BeCdSe2 (Pmn21), (100)-oriented surface, 5.8 Å slab by WC -> ionization potential 5.93 eV
TeS2 (C2), 2D sheet, 2-layer by sX-LDA -> ionization potential 6.17 eV
YScIn2N4 (I-4m2), (100)-oriented surface, 9.4 Å slab by vdW-DF3-opt1 -> ionization potential 4.19 eV
hexagonal La2O2S (P-3m1), (11-20) surface, 8.0 Å film by r²SCAN -> ionization potential 4.36 eV
Sn2InSbTe5 (Cmc21), 2D sheet, layer number N = 1 by rVV10 -> ionization potential 4.71 eV
CoSb2O6 (P-31m), (11-20)-oriented surface, 10.4 Å slab by r²SCAN (remark: not the ground state) -> ionization potential 6.33 eV
RbAlSbH (R3m), (11-20)-oriented surface, 4.4 Å slab by TASK -> ionization potential 3.70 eV
GaNbO4 (Pnc2), (010) surface, 9.3 Å film by optPBE-vdW -> ionization potential 8.88 eV
BaAgAsTe3 (P21/m), (110)-oriented surface, 11.6 Å slab by vdW-DF-cx -> ionization potential 4.22 eV
BaMnF4 (Cmc21), (010)-oriented surface, 15.1 Å slab by LDA+U (remark: not the ground state) -> ionization potential 5.04 eV
Rb2MgClBr3 (Immm), (100)-oriented surface, 12.5 Å slab by r²SCAN -> ionization potential 5.84 eV
GdNiO3 (Pnma), (100) surface, 8.2 Å film by GGA-PBEsol -> ionization potential 5.54 eV
Cd6Se5Te (P31m), (10-10)-oriented surface, 6.5 Å slab by r²SCAN -> ionization potential 5.96 eV
SnPtS2Se2 (Cm), sheet, 1 layer by optB86b-vdW (remark: doubtful) -> ionization potential 5.53 eV
Ga2TeSe (Pnma), sheet, 1 layer by r2SCAN+D3(BJ) -> ionization potential 5.71 eV
Hf2SeTe3 (Pm), 2D sheet, 3-layer by HISS (remark: doubtful) -> ionization potential 5.24 eV
Mg2Cd3Te5 (R3m), (11-20)-oriented surface, 6.9 Å slab by PBEsol+D3 -> ionization potential 5.46 eV
In2Ga3AsSb4 (R3m), (11-20)-oriented surface, 8.8 Å slab by DFT-LDA -> ionization potential 4.75 eV
14H polytype of PbI2, 2D sheet, 2-layer by r2SCAN+rVV10 -> ionization potential 6.56 eV
MgHg2ZnS4 (R3m), (11-20) surface, 10.1 Å film by r²SCAN -> ionization potential 6.03 eV
PbCd2ZnSe4 (Cm), (010) surface, 6.4 Å film by r²SCAN -> ionization potential 5.47 eV
CaO2 (Immm), (001)-oriented surface, 11.4 Å slab by optB88-vdW -> ionization potential 4.17 eV
thortveitite-type Mn2As2O7, (110)-oriented surface, 5.2 Å slab by HSE12 (remark: not the ground state) -> ionization potential 7.97 eV
Ga3Al2NP4 (Cm), (010)-oriented surface, 5.6 Å slab by HSE -> ionization potential 6.04 eV
MgCd3HgTe5 (Cm), (010)-oriented surface, 4.6 Å slab by HSE -> ionization potential 5.89 eV
Cu2ZnO3 (Pmmn), (100)-oriented surface, 3.9 Å slab by r²SCAN -> ionization potential 5.58 eV
Pb2CdSe3 (P-3m1), (10-10) surface, 3.6 Å film by vdW-DF-C09 -> ionization potential 4.40 eV
InAlPAs (Cm), (010) surface, 4.1 Å film by sX-LDA -> ionization potential 6.03 eV
GeSi2 (I41/amd), (101)-oriented surface, 15.2-Å-thick slab passivated with hydrogen by HSE12s -> ionization potential 4.90 eV
WMoS2Te2 (Pm), sheet, 2 layers by DFT-LDA (remark: doubtful) -> ionization potential 5.95 eV
β-CsBiS2 (P21/c), (001) surface, 3.6 Å film by HSE12s -> ionization potential 4.87 eV
Y2S3 (Pnma), (010)-oriented surface, 3.8 Å slab by r2SCAN+D3(BJ) -> ionization potential 6.76 eV